Simulation summary

| Compound | System | Functional | Remark | NQCC C_Q for ¹⁷O [MHz] |
|---|---|---|---|---|
| amorphous InGaZnO$_{4}$ with a low mass density of 5.24 g cm⁻³ | O atom (bonded to 1 In, 1 Ga and 1 Zn; 3.29 Å from the defect) at an O vacancy holding one H (charge -1; as H on metal; the missing O was bonded to 2 Ga and 1 Zn; nearest metals Ga at 1.8 Å, Ga at 1.9 Å, Zn at 2.4 Å, Zn at 3.1 Å and Zn at 3.3 Å) | HSE06 on r2SCAN geometries | such values missed their lab check; a learned potential made the glass; metals trap two of the electrons, and in HSE06 such forms are almost never as stable as charge +1 | 4.77 |